Formula  Functional  Remark  Result
YNbO4(010) covered by PdCu3(100)  r2SCAN+rVV10  this method failed a lab check: work of separation  ideal work of separation (W_sep) 0.96 J/m^2
Sb2TeSe2(0001) covered by Ba2NF(0001)  r2SCAN+rVV10  -  ideal work of separation (W_sep) 0.51 J/m^2; shortest nearest-neighbour distance across the interface 3.26 angstrom
CsH(100) covered by PtO2(110)  r2SCAN+rVV10  -  ideal work of separation (W_sep) 0.87 J/m^2; shortest nearest-neighbour distance across the interface 3.03 angstrom; interface dipole 3.51 eV
Ag2ZnSnS4(001) covered by AlInN2(010) [wurtzite (10-10)]  r2SCAN+rVV10  -  ideal work of separation (W_sep) 1.05 J/m^2; shortest nearest-neighbour distance across the interface 2.15 angstrom; interface dipole -0.03 eV
MnS(100) covered by YMg(100)  r2SCAN+rVV10  this method failed a lab check: work of separation  ideal work of separation (W_sep) 1.94 J/m^2
InGaAs2(001) [zincblende (100)] covered by Pd(100)  r2SCAN+rVV10  this method failed a lab check: work of separation  ideal work of separation (W_sep) 2.60 J/m^2
Mg(0001)/C(110) (diamond type)  r2SCAN+rVV10  this method failed its lab check  separation work 3.10 J/m^2; adhesion work (no more than twice the surface energy of the metal) 1.33 J/m^2; angle of contact 0 deg
Cm AlGa3N4(010) [wurtzite (11-20)] on Pmc21 AlGaN2(100) [wurtzite (11-20)]  r2SCAN+rVV10  -  ideal work of separation (W_sep) 5.02 J/m^2; shortest nearest-neighbour distance across the interface 1.88 angstrom; interface dipole 0.24 eV